DFT results

According to PBEsol, YInGeMoS8 in I-4m2, No. 119 (remark: doubtful: the cell and its end members may not have kept one structure) has an E_mix (ref. Y2GeMoS8 and In2GeMoS8, both I-4m2) of 46.28 meV per atom.